Calculated properties

monoclinic MgHg3TeSe3 (Cm) | PET-OMat-S (machine-learned potential) | lowest Γ-point phonon frequency excluding acoustic modes (imaginary reported as negative): 21.42 cm^-1
cubic rubidium potassium oxide RbKO (F-43m) | LDA | lowest Γ-point phonon frequency excluding acoustic modes (imaginary reported as negative): 138.4 cm^-1
AgCuGa2O4 (P-6m2) | LDA | lowest Γ-point phonon frequency excluding acoustic modes (imaginary reported as negative): 36.30 cm^-1
rhombohedral sodium barium arsenide Na4BaAs2 (R-3m) | GGA-PBEsol | lowest Γ-point phonon frequency excluding acoustic modes (imaginary reported as negative): 62.95 cm^-1
cubic Mg-Lu-Ag compound Mg2LuAg (F-43m) | optB86b-vdW | lowest Γ-point phonon frequency excluding acoustic modes (imaginary reported as negative): 96.34 cm^-1
tetragonal hafnium zirconium carbide Hf2Zr2C (P4/mmm) | GGA-PBEsol | lowest Γ-point phonon frequency excluding acoustic modes (imaginary reported as negative): 96.52 cm^-1
tetragonal tantalum germanide TaGe2 (I4/mmm) | PET-OMat-S (machine-learned potential) | lowest Γ-point phonon frequency excluding acoustic modes (imaginary reported as negative): 144.5 cm^-1
monoclinic Pb5SnS2Te4 (Pm), biaxial ε_∥ = -2.4%, (100) plane | r²SCAN | lowest Γ-point phonon frequency excluding acoustic modes (imaginary reported as negative): 30.71 cm^-1
orthorhombic vanadium titanium tungsten sulfide V2TiWS8 (Pmm2) | rVV10 | lowest Γ-point phonon frequency excluding acoustic modes (imaginary reported as negative): 25.03 cm^-1
rhombohedral strontium bismuth hafnium oxide SrBi2HfO6 (R3) | HISS | lowest Γ-point phonon frequency excluding acoustic modes (imaginary reported as negative): 75.44 cm^-1
trigonal barium strontium silver phosphide BaSrAg2P2 (P-3m1), biaxial ε_∥ = -1.2%, (0001) plane | PBEsol+SOC | lowest Γ-point phonon frequency excluding acoustic modes (imaginary reported as negative): 78.06 cm^-1
monoclinic magnesium tantalum niobium nitride Mg4TaNbN6 (Cm), at a pressure of 5 GPa | GGA-PBEsol | lowest Γ-point phonon frequency excluding acoustic modes (imaginary reported as negative): 127.7 cm^-1 | mean clamped-ion dielectric constant: 6.528 | static refractive index n(0) averaged over directions: 2.555
RbNa2TaSe4 (I-42m), at 4 GPa | r²SCAN | lowest Γ-point phonon frequency excluding acoustic modes (imaginary reported as negative): 42.03 cm^-1 | mean clamped-ion dielectric constant: 4.511 | static refractive index n(0) averaged over directions: 2.124 | linear birefringence (e-ray index minus o-ray index): -0.016
monoclinic Li2TlAlSe2S2 (C2) | MACE-MPA-0 (machine-learned potential) | lowest Γ-point phonon frequency excluding acoustic modes (imaginary reported as negative): 61.03 cm^-1
rhombohedral YAlCO (R-3m) | MACE-MPA-0 (machine-learned potential) | lowest Γ-point phonon frequency excluding acoustic modes (imaginary reported as negative): 97.31 cm^-1
monoclinic Ga3AlPN3 (Pm), [100] axis strained uniaxially by +1.6% | GGA-PBEsol | lowest Γ-point phonon frequency excluding acoustic modes (imaginary reported as negative): 93.50 cm^-1